Calculated properties

decomposition of surface-bound CH3CH2CHC to surface-bound CH3CHCHC and hydrogen adatom on Ru(10-15)
functional: harmonic transition-state theory on RPBE//rev-vdW-DF2
log10 of the forward rate constant in s⁻¹ at 200 °C: 10.5
log10 of the forward rate constant in s⁻¹ at 300 °C: 10.9
log10 of the forward rate constant in s⁻¹ at 400 °C: 11.1
log10 kb (s⁻¹ per site, unit coverages) at 300 °C: 5.7

the reaction MoO2Br2* → MoO2Br* + Br* on Mo(110) precovered with 5.3 H per nm², 1.12 nm² cell
functional: harmonic transition-state theory on rev-vdW-DF2
remark: this method missed its lab check on clean surfaces' barriers; it may split as it lands; may be too fast, as any rise to the separated fragments isn't counted
log10 of the forward rate constant in s⁻¹ at 200 °C: 7.8
log10 of the forward rate constant in s⁻¹ at 300 °C: 8.6
log10 of the forward rate constant in s⁻¹ at 400 °C: 9.2

decomposition of surface-bound SiCl2 to surface-bound SiCl and chlorine adatom on Rh(211)
functional: harmonic transition-state theory on RPBE//rev-vdW-DF2
log10 of the forward rate constant in s⁻¹ at 200 °C: 12.2
log10 of the forward rate constant in s⁻¹ at 300 °C: 12.2
log10 of the forward rate constant in s⁻¹ at 400 °C: 12.3
log10 kb (s⁻¹ per site, unit coverages) at 300 °C: 1.0
log10 of the reactive sticking probability at 300 °C: 0.0